DFT results

When the (11-20) surface plane of LiVSe2 (R3m, No. 160) (d_slab = 13.4 Å) is calculated with DFT (PBEsol), the specific surface energy is 0.95 J/m².